Calculated properties

When an O atom (bonded to 1 In and 2 Zn; 3.46 Å from the defect) at an O vacancy with one H 2.5 Å away (charge -1; as H on metal; the missing O was bonded to 3 In; the metals nearest to the vacant site are In at 1.9 Å, In at 2.2 Å, In at 2.4 Å, In at 2.5 Å and Ga at 3.6 Å) in amorphous oxide with a metal composition of In:Ga:Zn = 5:1:6 is calculated with r²SCAN (remark: such values missed their lab check; a learned potential made the glass; it may ionize in a larger cell; metals trap two of the electrons, and in HSE06 such forms are almost never as stable as charge +1; includes a lasting rearrangement of the glass; the sign means little, as η is near 1), the ¹⁷O C_Q is -3.23 MHz and the EFG tensor asymmetry is 0.94.

When the reaction O-SiH2(NEt2)* + O3 → O-SiH2(NEtCHMe-OOOH)* (oxidant's insertion; following O-H* + SiH2(NEt2)2 → O-SiH2(NEt2)* + HNEt2; the grafted Si is bonded to one O of the surface) on hydroxylated (101) surface of α-cristobalite SiO2, 4.9 OH nm⁻², all single silanols (lateral cell area of 1.63 nm²) is calculated with HSE06-D3(BJ)//r²SCAN+rVV10 with a CCSD(T) cluster correction (remark: not checked against measurements; one determinant describes ozone poorly; other bonds change too), the energy barrier measured from an intermediate is 0.31 eV.

When an O atom (bonded to 4 In; 3.72 Å from the defect) at an O vacancy (charge +2; the missing O was bonded to 1 In, 1 Ga and 1 Zn; nearest metals Zn at 1.8 Å, Ga at 2.0 Å, In at 2.6 Å, In at 3.3 Å and In at 3.4 Å) in amorphous oxide with a metal composition of In:Ga:Zn = 3:1:2 is calculated with r²SCAN (remark: not checked against measurements; a learned potential made the glass; the structure isn't a minimum in HSE06; without the cell's charged background, about 0.2 eV higher per unit of positive charge; with the core hole its sign may differ), the initial-state contribution to the O 1s binding energy shift from the average over O atoms in the defect-free film is 0.16 eV and the initial-state O 1s core-level binding energy shift relative to the same atom in the defect-free structure is 0.23 eV.

When the recoil ejection of HfF from the surface of reconstructed clean monoclinic HfO2(001) after O → 2 F replacement at a density of 0.9 per nm² (E_kick = 23.85 eV away from the surface along its normal, on HfF as a whole incl. bridging ligands, single run, 6 Hf-O and 1 F-Hf anchoring bonds, Hf 1.42 Å below the topmost atom, 1.06 nm² cell, 0 K, fragment tracked as kicked atoms with attached ligands, dissociated ones removed) is calculated with r²SCAN molecular dynamics, the Δz of the departing fragment at 10.56 fs is 0.50 angstrom, the Δz of the departing fragment at 22.54 fs is 1.02 angstrom, the Δz of the departing fragment at 35.19 fs is 1.53 angstrom, the Δz of the departing fragment at 48.82 fs is 2.03 angstrom, the Δz of the departing fragment at 64.29 fs is 2.55 angstrom and the Δz of the departing fragment at 80.13 fs is 3.01 angstrom.

We ran r²SCAN on a Zn atom (bonded to 4 O; 3.76 Å from the defect) at an O vacancy with one H 2.6 Å away (charge -1; as H on metal; the missing O was bonded to 4 Zn; the metals nearest to the vacant site are Zn at 1.5 Å, Zn at 1.6 Å, Zn at 1.8 Å, Zn at 2.1 Å and Zn at 3.5 Å) in non-crystalline Ga-Zn oxide of metal composition Ga:Zn = 1:2 (remark: such values missed their lab check; a learned potential made the glass; metals trap two of the electrons, and in HSE06 such forms are almost never as stable as charge +1) and found that its C_Q(⁶⁷Zn) is 16.2 MHz and its EFG tensor asymmetry is 0.58.

We ran DD-r²SCAN on P incorporated on the O sublattice in B4 ZnO (M_tot = 0 μ_B at q = +1, M_tot = 1 μ_B at q = 0) (remark: one charge is never the lowest (negative U); a lower electronic state was found; from an extrapolated curve; such values missed their lab check) and found that its relaxation energy in charge state 0, from the equilibrium geometry of charge state +1 is 3.03 eV.

When the first transition structure for solution-phase (water) scission of the Si–N linkage of Si(OH)3–NHSi(OH)3, a silicon nitride cluster model, by HF2⁻ with NH4⁺ (3 further explicit waters, etchant at 1 mol/L, its parts already together, associative path; at this point: Si-F forms) is calculated with B3LYP-D4/C-PCM, the Si–N_LG distance (LG: leaving group) is 1.723 angstrom, the magnitude of the unstable-mode frequency is 164 cm^-1, the length of the forming Si–F bond is 2.239 angstrom and the ∠(forming bond, bond to LG) is 83 °.

When a C atom (bonded to 3 H and In, and to Zr of the surface) of intact adsorbed InMe3 on surface-hydroxylated m-ZrO2(-111) (4.5 OH_br/nm²) (areal coverage of 0.75 per square nanometer) is calculated with HSE06 ΔSCF on r²SCAN+rVV10 geometries (remark: not checked against measurements; a bond of the surface opens), the C 1s binding energy shift with respect to C bound to 3 H and one In in gaseous trimethylindium is -1.24 eV.

When a Ge dangling bond (backed by three O) after H addition, near the GeO2/Ge(111) interface (a-GeO2 side of interface 2, d = 5.9 Å) is calculated with HSE (remark: one site in one model; its depth differs with its charge; a lower structure may be missing; not checked against measurements), the H binding energy (positive if bound) relative to interstitial H 4.7 Å into amorphous GeO2, Fermi level at the VBM of Ge is 0.59 eV and the E_b,H (positive if bound) w.r.t. interstitial H 4.7 Å into amorphous GeO2 at mid-gap E_F of Ge is 1.25 eV.

When W-O hydrolysis TS in water, WO2(OH)-OWO2OH cluster model of WO3 (4 further explicit waters, in pure water, hydrolysis; at this point: W-O breaks) is calculated with B3LYP-D4/C-PCM, the W–O_LG distance (LG: leaving group) is 3.159 angstrom and the magnitude of the unstable-mode frequency is 49 cm^-1.

We ran r²SCAN on an In atom (bonded to 6 O; 3.73 Å from the defect) at an O vacancy (charge +2; the missing O was bonded to 2 In, 1 Ga and 1 Zn; nearest metals Zn at 2.3 Å, Ga at 2.3 Å, In at 2.4 Å, In at 2.4 Å and Zn at 3.7 Å) in amorphous InGaZnO4 generated with a cooling rate of 3 K/ps (remark: such values missed their lab check, which had only other elements; a learned potential made the glass) and found that its ¹¹⁵In quadrupolar coupling constant C_Q is -269 MHz and its EFG tensor asymmetry is 0.58.

We ran r²SCAN on a Zn atom (bonded to 4 O; 3.25 Å from the defect) at an O vacancy (charge 0; the missing O was bonded to 4 Zn; nearest metals Zn at 1.5 Å, Zn at 1.8 Å, Zn at 1.9 Å, Zn at 2.5 Å and Zn at 3.3 Å) in non-crystalline Ga-Zn oxide of metal composition Ga:Zn = 1:5 (remark: not checked against measurements; a learned potential made the glass; with the core hole its sign may differ) and found that its initial-state contribution to the Zn 1s binding energy shift from the average over Zn atoms in the defect-free film is 0.29 eV and its initial-state Zn 1s core-level binding energy shift relative to the same atom in the defect-free structure is 0.21 eV.

We ran PBE0-D3(BJ)//ωB97X-D3(BJ) on an intermediate of the gas-phase protolysis SiH(N(CH3)2)3 + HI → SiHI(N(CH3)2)2 + HN(CH3)2 (total spin 0, its only reacting bonds being the reactant-side Si-N and the product-side H-N) (remark: not checked against measurements) and found that its relative enthalpy at 298 K (vs. separated reactants) is -71.6 kJ/mol.

We ran r²SCAN on Ta_Al at the Σ3 (111)[1-10] STGB in CsCl-type IrAl (Γ = 1/0.62 atoms/nm²) (remark: not checked against measurements) and found that its segregation energy at the most stable site, relative to a substitutional site in bulk IrAl (negative = favorable segregation) is -2.34 eV.

We ran rev-vdW-DF2 on SiH3CH3 coadsorbed with a pre-existing acetylacetonate adlayer (2.6 acac per nm²) on a Co/Si-terminated CoSi(100) slab (1.56 nm² cell, acac: acetylacetonate) (remark: this method missed its lab check on clean surfaces) and found that its chemisorption or physisorption energy (negative if bound) is -0.35 eV.

We ran r²SCAN on O incorporated on the N sublattice complexed with Sc incorporated on the Al sublattice in 2H-AlN (charge -1, Cs symmetry, atom: the defect's O, with 3 Al and 1 Sc as neighbours) and found that its largest eigenvalue of the on-site force-constant matrix (all other atoms held fixed) is 30.5 eV/Å², its on-site force constant along the intermediate principal axis (all other atoms fixed) is 18.0 eV/Å² and its lowest eigenvalue of the single-atom Hessian (all other atoms frozen) is 12.5 eV/Å².

We ran r²SCAN on HSE06 geometries on In incorporated on the Ga sublattice complexed with Li incorporated on the Ga sublattice in hexagonal GaN (charge 0, spin 1, about C1 symmetry, nucleus: Ga with 4 N at 1.93 to 1.95 Å, 3.32 Å from the atom with the most spin) (remark: the isotropic part lacks core polarization; in a test radical the isotropic part was over 25% off the all-electron value) and found that its gallium-69 contact hyperfine constant is -48.1 MHz and its anisotropic part (A∥ − a_iso)/2 of the ⁶⁹Ga hyperfine interaction is -0.64 MHz.

When an O atom (bonded to C and Hf) of intact adsorbed Hf(OtBu)4 on bare Ru(0001) (coverage 0.63 per nm²) is calculated with PBEsol ΔSCF on r²SCAN+rVV10 geometries (remark: not checked against measurements), the core-level O 1s binding-energy shift (relative to O bonded to C and Hf in gaseous Hf(OtBu)4, after adding the adsorbate-free surface's work function) is -0.18 eV.

We ran rev-vdW-DF2//r²SCAN+rVV10 on SiH3 on Si(111) terminated by one H atom per surface Si atom (coverage 0.87 per nm², reacted: SiH4 (with H from the surface, unbound)) (remark: not checked against measurements; other products may be lower) and found that its energy change on reactive adsorption of the gas-phase molecule (negative if exothermic) is -0.73 eV.

When Se on O's site in ZrSiO4 (space group I41/amd) is calculated with r²SCAN with HSE06 band edges, the zero-phonon line for electron capture in charge state +3 is 4.30 eV, the E_rel (e⁻ capture at q = +3) is 0.96 eV, the mean energy of the phonons coupled to electron capture by a center of charge +3 is 61 meV, the lower bound on the Huang–Rhys factor S for electron capture in charge state +3 is 15.6, the classical nonradiative multiphonon (NMP) barrier for electron capture in charge state +3 is 2.91 eV and the emission linewidth at 300 K for electron capture by the +3 charge state is 0.63 eV.

We ran ωB97X-D3(BJ) on gaseous Zn(CH3CH(CH3)O)Cl and found that its total dipole moment is 2.04 D.

When a surface N atom (bonded to 2 H and 2 Si; donating an H bond to F, donating 2 H bonds to O; 1.3 Å below the adsorbate-free surface's top heavy atom) beside intact adsorbed MoF6 on Si3N4(0001) (β phase, OH: 6.0 nm⁻², NH: 6.0 nm⁻²) (areal coverage of 0.67 per square nanometer) is calculated with HSE06 ΔSCF on r²SCAN+rVV10 geometries (remark: its lab check passed, but had no case like this; the surface is metastable, as it has a lower form; a bond of the surface opens), the N 1s core ionization energy (relative to the vacuum level of the surface with no adsorbate, calibrated using one experimental peak) is 405.81 eV and the N 1s core-level shift with respect to the substrate line is 2.90 eV.

When the bond-breaking step MoF6* → MoF5* + F* on silicon-precovered molybdenum (321), 5.4 Si nm⁻² (lateral cell area: 1.11 nm²) is calculated with harmonic transition-state theory on optB88-vdW//rev-vdW-DF2 (remark: the same calculation in rev-vdW-DF2 missed its lab check on clean surfaces' barriers; may be too fast, as any rise to the separated fragments isn't counted; further bonds break past the saddle), the log10(k_f/s⁻¹) at 200 °C is 8.6, the log10(k_f/s⁻¹) at 300 °C is 9.3, the log10(k_f/s⁻¹) at 400 °C is 9.8 and the log10 of the fraction of gas-phase collisions with the surface that lead to reaction at 300 °C is 0.0.

We ran ωB97X-D3(BJ) on the homogeneous gas-phase protolytic reaction between BCl3 and (CH3)3CNH2 producing BCl2NHC(CH3)3 and HCl and found that its length of the newly formed B–N bond in the first product is 1.39 angstrom, its Mayer bond order of the new B-N bond in the first product is 1.47, its first product's Hirshfeld charge on boron is 0.16 e, its length of the newly formed H–Cl bond in the second product is 1.28 angstrom and its H–Cl Mayer bond order in the second product (new bond) is 0.99.

We ran r²SCAN on an H that isn't a hydroxyl's at interstitial H (charge 0; with a neutral H atom or a hole on O) in amorphous In-Zn oxide (In:Zn = 5:1) (remark: a learned potential made the glass; such forms are almost never the stable ones; most sites ionize in HSE06) and found that its average isotropic ¹H HFCC for 4 sites is 831 MHz, its minimum isotropic ¹H hyperfine coupling constant over 4 sites is 635 MHz, its maximum isotropic ¹H hyperfine coupling constant over 4 sites is 1118 MHz and its 1σ width of the distribution of ¹H isotropic hyperfine couplings over 4 sites is 209 MHz.

We ran GGA-PBEsol on rock salt ZnO with Sc on 12.5% of the cation sites and compensating vacancies on 6.25% of the cation sites (stress-free, one quasi-random Zn39Sc6O48 cell) (remark: the same calculation in r2SCAN+rVV10 missed its lab check) and found that its relative energy with respect to the wurtzite phase is 73.7 meV per formula unit.

When hexagonal TiRuP (space group P-62m) ((10-11)-oriented single crystal, current direction [-12-10], completely diffuse boundary scattering at the surfaces) is calculated with RPBE + a Boltzmann size-effect model (remark: not checked against measurements; its bulk resistivity comes from a calculation that missed its lab check; the phonons aren't converged; the lattice has imaginary phonons at 295 K in one or more functionals; the mean free path is too short for Boltzmann transport to be reliable), the thin-film resistivity at 295 K and 5 nm thickness is 834 μΩ cm, the thin-film resistivity at 295 K and 10 nm thickness is 816 μΩ cm and the thin-film resistivity at 295 K and 20 nm thickness is 808 μΩ cm.

We ran HSE on a Si dangling bond (backed by three O) after Br addition, near the SiO2/Si(110) interface (a-SiO2 side of interface 2, d = 4.3 Å) (remark: one site in one model; the site was built around H, so may be tight; a lower structure may be missing; not checked against measurements) and found that its energy released on binding a free Br atom, with the defect in charge state 0 both before and after is 3.77 eV, its binding energy referenced to a single Br atom in vacuum (p-type limit with E_F at the Si VBM, positive for exothermic binding) is 2.92 eV, its binding energy E_b with respect to a free Br atom (E_F at Si mid-gap, E_b > 0 if bound) is 3.48 eV and its energy required to remove Br as a free atom with E_F at the bottom of the Si conduction band is 3.77 eV.

When the cleavage of AlH2* into AlH* and H* on Al/Cu-terminated η2-CuAl(001) (setting with b shortest and a longest) is calculated with optB88-vdW//rev-vdW-DF2 (remark: this method puts whole depositions too far uphill), the reaction energy relative to isolated adsorbed species, without coadsorbate interactions is -0.02 eV.

We ran LAK on r²SCAN geometries on an O atom (bonded to 3 In and 1 Ga at 2.03 to 2.18 Å) in non-crystalline In-Ga oxide of metal composition In:Ga = 2:1 (quenched structure 6, no defects) (remark: such values missed their lab check; a learned potential made the glass) and found that its ¹⁷O C_Q is 2.97 MHz.

When bulk CdTe (F-43m) in which 3.12% of the tellurium sites are occupied by chlorine (impurity density 4.5×10²⁰ cm⁻³) (ordered neutral dopants, r2SCAN+rVV10 lattice parameters of the pristine host, spin-orbit coupling neglected) is calculated with HSE06 on r²SCAN geometries (remark: this method missed its lab check), the theoretical change in E_g with doping (host-like valence edge to host-like conduction edge) is -0.115 eV.

When inward migration of P at the Si-terminated t-WSi2(112) surface (1.2 P nm⁻², initial state: lowest-energy site ≤ 2.15 Å deep, final state: lowest-energy site 2.15–4.3 Å deep) is calculated with BEEF-vdW on rescaled rev-vdW-DF2 geometries (remark: not checked against measurements; a host atom moved far off its site; metastable, as a structure with a displaced host atom lies over 1 eV lower; the saddle leads to a state with a displaced host atom; not the effective barrier, as the route passes a lower minimum that would trap the atom), the energy of the saddle point relative to the starting site, without zero-point energy is 2.01 eV.